Computed values

When the (0 0 1) surface plane of O<sub>4</sub>TiW in P2<sub>1</sub> (15.2-Å-thick slab) is calculated with r2SCAN-L, the electron affinity is 5.80 eV. When Ge<sub>4</sub>MgPd<sub>3</sub>Sr<sub>2</sub> in P-4m2 is calculated with HISS, the density of states within about 0.4 eV of the Fermi level is 0.375 states/eV per atom. When a neutral Se vacancy (site 4 of 5) in TaSn2SSe5 in P3m1 (36-atom cell, from the pure elements) is calculated with optB88-vdW, the defect formation energy is 1.03 eV. We ran HSE06 on Bi<sub>3</sub>Hf in Cmcm and found that its volume is 27.7 Å³ per atom. When PdV in P4/mmm is calculated with r2SCAN (remark: without LO-TO splitting), the top optical phonon is 242 cm⁻¹. When substitutional Te on the As site (TeAs) in AsCu<sub>3</sub>S<sub>4</sub> in I-42m (sublattice concentration 1/5) is calculated with TM (remark: doubtful: it includes the strain energy of another functional's geometry), the substitution energy is 1.15 eV. When substitutional N on the O site (NO) (site 4 of 7) in Ge<sub>2</sub>Na<sub>2</sub>O<sub>7</sub>Zr in P-1 (sublattice concentration 1/14) is calculated with evGW0@r2SCAN, the calculated widest gap near the Fermi level is 3.810 eV and the calculated gap between filled and empty levels is 3.810 eV. We ran r2SCAN on substitutional Ni on the Au site (NiAu) in AlAu<sub>2</sub>Ca in P6<sub>3</sub>/mmc (25% Ni-doped) and found that its lattice constant a is 4.355 Å, its lattice constant c is 10.00 Å, its mean distance from the doped site to its 11 nearest neighbours is 2.918 Å and its change in volume per atom is -1.743 %. We ran PBEsol on a neutral Ga interstitial (Ga<sub>i</sub>) in CsF<sub>6</sub>GaSn in P1 (supercell of 27 atoms) and found that its net spin moment of the cell is 1 μB and its largest spin moment on one atom is 0.104 μB. When CHf<sub>6</sub>N<sub>2</sub> in P-31m is calculated with r2SCAN, the density of states within about 0.2 eV of the Fermi level is 0.772 states/eV per atom. When Mg substituting for Mn in VMnFeCo in F-43m (1 in 8) is calculated with PBEsol+DMFT, the largest lasting moment of a d shell in the paramagnet is 2.120 μB and the largest instantaneous moment of a d shell is 2.798 μB. We ran PBEsol on the (0 1 0) surface plane of FeNi<sub>5</sub> in Cmmm (20.8-Å-thick slab) and found that its mean distance to the nearest neighbour is 2.428 Å, its distance between the film's outermost nuclei is 18.94 Å and its shortest distance between two atoms is 2.389 Å. When a neutral Sc antisite on the Ir site (ScIr) in Ir<sub>3</sub>Sc<sub>5</sub> in P6<sub>3</sub>/mcm (supercell of 32 atoms) is calculated with HSEsol, the density of states within about 0.4 eV of the Fermi level is 0.681 states/eV per atom. We ran r2SCAN on substitutional B on the Si site (BSi) in wurtzstannite Cu<sub>2</sub>Se<sub>4</sub>SiZn (sublattice concentration 1/4) and found that its substitution energy is 1.11 eV. When the (1 0 0) surface plane of AlGa<sub>2</sub>Hf<sub>2</sub> in Fdd2 (4.7-Å-thick slab) is calculated with r2SCAN, the surface energy is 1.74 J/m². When substitutional Zn on the Al site (ZnAl) (next to 6 Al, 2 Mo, 2 Rh and 2 W) in Al<sub>5</sub>MoRhW in P4/mmm (sublattice concentration 1/20) is calculated with optB86b-vdW (remark: doubtful: it includes the strain energy of another functional's geometry), the substitution energy is 0.59 eV. When 2H-SiC in P63mc is calculated with HLE16, the calculated widest gap near the Fermi level is 3.259 eV and the calculated gap between filled and empty levels is 3.259 eV. When it is measured, the band gap is 3.3 eV (2H, indirect). When Hf<sub>4</sub>S<sub>2</sub>Se<sub>5</sub>Te in P3m1 is calculated with HSEsol, the density of states within about 0.4 eV of the Fermi level is 0.103 states/eV per atom. When Al<sub>4</sub>BaGa<sub>2</sub> in Cmmm is calculated with PBEsol (remark: without LO-TO splitting), the top optical phonon is 291 cm⁻¹. When NbO<sub>8</sub>Sc<sub>2</sub>Ta in Cm is calculated with r2SCAN, the density is 4.944 g/cm³, the mean distance to the nearest neighbour is 1.935 Å, the lattice constant a is 12.91 Å, the lattice constant b is 3.907 Å, the lattice constant c is 6.855 Å and the β of the conventional cell is 107.1 °. When Mn substituting for Li (site 2 of 2) in Li6CoO4 in P42/nmc (8.33% Mn) is calculated with TASK, the net spin moment of the cell is 10 μB and the largest spin moment on one atom is 4.252 μB. We ran LDA on substitutional Ag on the Pt site (AgPt) (14-fold site) in CaPt<sub>3</sub>Sc<sub>2</sub> in P4/mmm (sublattice concentration 1/12) (remark: doubtful: it includes the strain energy of another functional's geometry) and found that its substitution energy is 1.64 eV. We ran HSE06 on a neutral vacant S site (VS) (next to 2 Nb and 1 Ni) in Nb<sub>2</sub>NiS<sub>6</sub> in C2/m (supercell of 27 atoms) and found that its density of states within about 0.4 eV of the Fermi level is 0.150 states/eV per atom. We ran HSE06 on Ge<sub>2</sub>O<sub>12</sub>SiZn<sub>6</sub> in P1 and found that its calculated band gap is 4.29 eV.